Simulation summary

In₂Zn₄AsPN₈ in Pm by HSE06 (remark: doubtful: it includes the strain energy of another functional's geometry) => E_mix (ref. Zn₂InPN₄ and Zn₂InAsN₄, both Pmn21) 4.594 meV per atom